DFT results

HSE06 on r²SCAN+rVV10 geometries predicts that Zn/Ti co-substituted wurtzite AlN with cation-site fractions of 16.7% Zn and 16.7% Ti ((0001) epitaxial film, biaxial strain of +2%, alloy modelled by one Al32Zn8Ti8N48 SQS, spatially uniform P reversal passing through hexagonal BN-like layers) (remark: not checked against measurements) has a switching barrier Eb of 204.9 meV per formula unit.
GGA-PBEsol predicts that polar Pca2₁ HfO2 containing Y on 12.5% of cation sites together with compensating O-site vacancies on 3.12% of O sites ((001) film, εxx = εyy = +2%, single SQS cell (Hf28Y4O62), lowest unconstrained switching pathway found, 32 f.u. switched) (remark: not checked against measurements) has a switching barrier Eb of 34.1 meV per formula unit.
r²SCAN predicts that polar Pca2₁ HfO2 containing Ba on 6.25% of cation sites together with compensating O-site vacancies on 3.12% of O sites ((001) film, -2% biaxial strain, Hf30Ba2O62 SQS cell, homogeneous polarization switching via Pbcm with O crossing the cation planes) (remark: not checked against measurements) has a switching barrier Eb of 132.7 meV per formula unit, an energy of the switched state relative to the initial state, with the dopant sites unchanged of 0.0 meV per formula unit and a switched charge density along c divided by two (Ps) of 60.5 μC/cm².
GGA-PBEsol predicts that polar orthorhombic ZrO2 (space group Pca2_1) with 3.12% of the cations replaced by La and 1.56% of the anions replaced by Cl (stress-free boundary conditions, one quasirandom Zr31LaO63Cl simulation cell, whole-cell polarization switching that swaps polar and spacer layers) (remark: not checked against measurements; another path to the same state is lower) has a switching barrier Eb of 91.7 meV per formula unit.